- SrHfPd2 (P4/mmm): hybrid DFT (HSE06) (remark: without LO-TO splitting) highest phonon wavenumber at q = 0 (without LO–TO splitting) 161 1/cm
- tetragonal Rb2AsF5 (I4mm, tetragonal): DFT (LDA) (remark: without LO-TO splitting) highest phonon wavenumber at q = 0 (without LO–TO splitting) 606 1/cm
- rhombohedral Ba4SSe3 (R-3m, rhombohedral), on the lattice of Pb4SSe3: DFT-PBEsol (remark: without LO-TO splitting) highest phonon wavenumber at q = 0 (without LO–TO splitting) 260 1/cm
- trigonal Al2B (P-3m1, trigonal): DFT-PBEsol (remark: without LO-TO splitting) highest phonon wavenumber at q = 0 (without LO–TO splitting) 1037 1/cm
- cubic AlCuNiTi (F-43m, cubic), at 8 GPa: PET-OMAD-S (machine-learned potential) (remark: without LO-TO splitting) highest phonon wavenumber at q = 0 (without LO–TO splitting) 331 1/cm
- AlB5N6 (P3m1), +0.75% biaxial strain in the (0001) plane: DFT (r2SCAN) (remark: without LO-TO splitting) highest phonon wavenumber at q = 0 (without LO–TO splitting) 1263 1/cm
- KHI2 (I4/mcm): DFT (r2SCAN) (remark: without LO-TO splitting) highest phonon wavenumber at q = 0 (without LO–TO splitting) 754 1/cm
- hexagonal Al6Zn2Rh (P-62m, hexagonal): MACE-MPA-0 (machine-learned potential) (remark: without LO-TO splitting) highest phonon wavenumber at q = 0 (without LO–TO splitting) 297 1/cm